Calculated properties

formula; system; functional; remark; k_stretch(W–As) for the 4 nearest As atoms [eV/Å²]
ZB InAs; tungsten incorporated on the indium sublattice, charge +1, 2 unpaired electrons; r2SCAN; the host's gap nearly or wholly closes in this functional; 8.6